Q: What does r2SCAN on HSE06 geometries give for Si-site Al neighboring Si-site Al in HfSiO<sub>4</sub> (hafnium silicate) (space group I4<sub>1</sub>/amd) (charge -1, spin 1/2, about Cs symmetry, nucleus: O with 1 Al at 1.81 Å and 2 Hf at 2.19 to 2.33 Å, with the most spin) (remark: this charge is never the stable one; in a test radical the isotropic part was over 25% off the all-electron value)?
A: The isotropic part of the ¹⁷O hyperfine tensor is -73.6 MHz and the axial component of the ¹⁷O hyperfine tensor, (A∥ − A<sub>iso</sub>)/2 is -94.3 MHz.

Q: What does rev-vdW-DF2//r2SCAN+rVV10 give for the etch step (*N)2(*NH)Si(OH) + H2O(g) + H2O(g) → (*N)2Si(OH)2···*NH2 + H2O(g) (H2O adding across the Si-N back bond (to *NH), with a second H2O as the proton's relay) on β-Si<sub>3</sub>N<sub>4</sub>(0001) with OH and NH coverages of 6.0 and 6.0 nm⁻² (periodic slab with a lateral area of 1.50 nm²) (remark: not checked against measurements; the surface is metastable, as it has a lower form)?
A: The pre-reaction coadsorption energy of the two molecules (negative values indicate binding) is -1.20 eV, the reaction energy ΔE<sub>r</sub> (free reactants → free products) is 1.02 eV, the rxn energy (sep. reactants → sep. products, best site found) is 0.91 eV, the reaction energy from separated reactants to adsorbed products is 0.45 eV and the E<sub>des</sub> of the gaseous product is 0.57 eV.

Task: estimate the TASK on r2SCAN geometries result for cubic SiC (3C, F-43m) with 3.12% of the silicon atoms replaced by magnesium (1.5×10²¹ cm⁻³) (periodic neutral impurities, r2SCAN lattice of the undoped host, spin-orbit coupling neglected) (remark: not checked against measurements; its carriers are neither clearly free nor bound; the valence band edge is ill-defined).
Answer: change in energy with doping of the lowest level split from the top of the valence band, for minority spin -0.236 eV, minority-spin spectral weight of the lowest VBM sublevel 58 %, energy shift on doping of the second-lowest component of the split valence band maximum in the minority-spin channel 0.578 eV and minority-spin spectral weight of the second-lowest VBM sublevel 40 %

Q: What does rev-vdW-DF2 give for the reaction Mo((CH3)3CN)2Cl2* → Mo((CH3)3CN)2Cl* + Cl* on Mo(110) precovered with 3.4 C2H5 per nm² (simulation cell of 1.75 nm² in the surface plane) (remark: this method missed its lab check on clean surfaces' barriers; the saddle has no imaginary mode on a rigid slab)?
A: The transition-state level on the energy profile, with the gas-phase reactant as zero is -3.90 eV.

Q: What does HSE06 ΔSCF give for an In atom (bonded to 1 N at 2.12 Å and 5 O at 2.17 to 2.45 Å; bonded to the added N; 1.0 Å into the amorphous InGaZnO4 from the interface) at an O vacancy with added N (charge -1; 0.1 Å into the amorphous InGaZnO4 from the interface) in a stack of non-crystalline Al<sub>2</sub>O<sub>3</sub> layer over a non-crystalline InGaZnO<sub>4</sub> underlayer (remark: atoms' shifts narrowly missed their lab check; one small model of the interface; includes a wider rearrangement of the stack)?
A: The In 3d core-level shift relative to the same atom in the defect-free structure is -0.52 eV.

Q: What does rev-vdW-DF2 give for CF<sub>2</sub> on pristine WC(0001) with an outermost W layer (adsorbed as the whole molecule, 1.14 per square nanometre) (remark: at best metastable, as a reacted form is lower in r2SCAN+rVV10)?
A: The d<sub>min</sub>(C_ads-W_surf) is 2.10 Å.

Task: estimate the RPBE result for a single Ti adatom at a close-packed step of fcc Co(100) (remark: the same calculation in r2SCAN+rVV10 missed its lab check on barriers).
Answer: energy barrier for adatom hops across the upper terrace 0.362 eV, ledge diffusion barrier, hopping at the foot of the step 0.186 eV, activation energy for hopping down over the step edge, starting at the upper edge 0.891 eV, ES barrier for descent by hopping, E<sub>saddle</sub>(step) − E<sub>saddle</sub>(terrace) 0.634 eV, step-down diffusion barrier via atomic exchange, relative to the upper-edge site 0.510 eV and E<sub>ES</sub> (exchange), descent saddle relative to terrace saddle 0.253 eV

Task: estimate the DFT (r2SCAN) result for a Zn atom (bonded to 4 O; 3.90 Å from the defect) at an O vacancy (charge 0; the missing O was bonded to 1 Ga and 2 Zn; nearest metals Zn at 1.6 Å, Zn at 1.6 Å, Ga at 1.6 Å, Zn at 3.2 Å and Zn at 3.4 Å) in amorphous Ga-Zn mixed oxide with a molar Ga-to-Zn ratio of 1:5 (remark: not checked against measurements; a learned potential made the glass; with the core hole its sign may differ).
Answer: initial-state contribution to the Zn 1s binding energy shift from the average over Zn atoms in the defect-free film -0.22 eV and initial-state ΔBE(Zn 1s) vs. the same atom without the defect 0.09 eV